Simulation summary

1. cubic Ta3W5 (space group No. 229), neutral interstitial N atom, 32-atom supercell: r2SCAN max. displacement of host atoms 0.304 angstrom
2. rhombohedral Mg4Rh2PtAu (space group No. 166), (10-10) face, 5.1 Å thick film: PBEsol theoretical bandgap 0.00 eV
3. monoclinic Li5AlS4 (space group No. 11), neutral Al-on-S antisite (site 2 of 3), 40-atom cell, chemical potentials of the pure elements: r2SCAN ΔEf 6.43 eV
4. rhombohedral LaYP2 (space group No. 166): PBEsol+SOC mean density of states in a window of roughly ±0.4 eV centred on EF 0.158 states/eV per atom
5. HfAu5 (space group C2/m), neutral Au vacancy (site 3 of 3), 36-atom cell: r2SCAN mean density of states in a window of roughly ±0.4 eV centred on EF 0.414 states/eV per atom
6. rhombohedral PdNi7 (space group No. 166), (11-20) face, 6.3 Å thick film: r2SCAN magnetization M 0.73 μ_B/atom
7. La2Cu2Ga (space group C2/m), neutral Ga-on-Cu antisite, 35-atom cell: r2SCAN mean density of states in a window of roughly ±0.4 eV centred on EF 0.783 states/eV per atom
8. monoclinic Sr2PtCuAl4 (space group No. 6): r2SCAN+SOC theoretical bandgap 0.00 eV